Computed values

Q: What does transition-state theory on rev-vdW-DF2//r2SCAN+rVV10 (no better than guessing on published processes) give for the initial uptake of tricarbonyl(cycloheptatriene)molybdenum after the inhibitor acetic acid (100 Pa; a layer with a one-molecule gap in each cell wherever it stays) on bare TiN(100) surface versus an amorphous SiO2 surface with 4.1 OH per nm² (precursor partial pressure 10 Pa) (remark: this method missed its lab check on sticking probabilities; first steps on ideal surfaces, not a film's selectivity; one patch of a glass that a learned potential made; the limits are for a further step that takes 1 s or no time; the slab has a lower form; this approach missed its lab check on selectivity; uptake on SiO2 may be too high; uptake on TiN(100) is rough)?
A: The log₁₀ of uptake rate on TiN(100) over SiO2 (lower limit, 150 °C) is -8.7 and the upper estimate of the log10 relative uptake rate, TiN (100) versus SiO2, at 150 °C is 6.7.